DFT results

Q: What does r2SCAN meta-GGA give for BeZn3Se4 (I-42m)?
A: The ε(0) is 9.1.

Task: estimate the r2SCAN meta-GGA result for TaRhO4 (I4_1md).
Answer: ε(0) 25.1

Task: estimate the r²SCAN and HSE06 result for V5CuK4O15Cl (P4).
Answer: ε(0) 9.8

Task: estimate the r²SCAN and HSE06 result for Sr3Gd4O9 (R3).
Answer: ε(0) 18.4

Q: What does r²SCAN and r²SCAN+rVV10 give for Sr3Ca5Te8 (R-3m)?
A: The ε(0) is 11.0.

Q: What does r2SCAN meta-GGA give for half-Heusler BiRhTi?
A: The ε(0) is 29.0.

Q: What does r2SCAN meta-GGA give for Ag2GeS3 (Cc)?
A: The ε(0) is 10.6.

Task: estimate the r2SCAN meta-GGA result for chlorosodalite (Al3Na4Si3O12Cl).
Answer: ε(0) 4.8
When Al3Na4Si3O12Cl (P-43n) is measured, the static permittivity is 6.8 (sodalite).

Q: What does r²SCAN+U and HSE06 give for AlCo2O4 (Imma)?
A: The ε(0) is 8.8.

Task: estimate the r2SCAN meta-GGA result for PtSrO3 (Cmcm).
Answer: ε(0) 11.9

Task: estimate the r²SCAN+U and HSE06 result for VTa2Ba3O9 (P-3m1).
Answer: ε(0) 22.5

Task: estimate the r²SCAN+U and HSE06 result for ScFe2F9 (P-3m1).
Answer: ε(0) 7.8

Q: What does r²SCAN and r²SCAN+rVV10 give for AlC4N2H4Br3 (C2/c)?
A: The ε(0) is 4.3.

Task: estimate the r2SCAN meta-GGA result for SrZnAsO5H (P2_12_12_1).
Answer: ε(0) 9.9

Q: What does r²SCAN and r²SCAN+rVV10 give for Sr3SiO (Imma)?
A: The ε(0) is 29.3.

Task: estimate the r2SCAN meta-GGA result for Ga2Cs3F9 (P6_3/mmc).
Answer: ε(0) 6.5

Q: What does r²SCAN and r²SCAN+rVV10 give for Se3S2 (Cc)?
A: The ε(0) is 5.7.

Task: estimate the r²SCAN and r²SCAN+rVV10 result for SrNaAs (P-62m).
Answer: ε(0) 15.4

Task: estimate the PBEsol+U result for orthorhombic VGdO3.
Answer: ε(0) 20.2

Q: What does r²SCAN+U and HSE06 give for MnZnAg2O4 (P2/m)?
A: The ε(0) is 11.8.

Task: estimate the r²SCAN+U and HSE06 result for Ca2CrZrO6 (P21/c).
Answer: ε(0) 37.2

Task: estimate the r2SCAN meta-GGA result for VCu3Ba2S6 (C2/c).
Answer: ε(0) 18.3

Task: estimate the r²SCAN and PBEsol+U result for BiRuO4 (Cmcm).
Answer: ε(0) 74.3

Q: What does r2SCAN meta-GGA give for melilite-type Be2La2GeO7?
A: The ε(0) is 12.7.

Q: What does r²SCAN and HSE06 give for KCoAu3C6N6 (P312)?
A: The ε(0) is 4.5.

Q: What does r2SCAN meta-GGA give for GaO (Imm2)?
A: The ε(0) is 7.6.

Q: What does r2SCAN meta-GGA give for AgIrS2 (P21/m)?
A: The ε(0) is 11.1.

Task: estimate the r2SCAN meta-GGA result for BaSi7P10 (P1).
Answer: ε(0) 13.7

Task: estimate the r²SCAN and r²SCAN+rVV10 result for Mg(NO3)2·2H2O (P2_1/c).
Answer: ε(0) 4.9

Q: What does r2SCAN meta-GGA give for AgAlS2 (Pna21)?
A: The ε(0) is 7.6.

Q: What does r2SCAN meta-GGA give for LiNa3P2O7 (C222_1)?
A: The ε(0) is 7.3.

Q: What does r²SCAN and r²SCAN+rVV10 give for ZrTiS6 (Pm)?
A: The ε(0) is 11.9.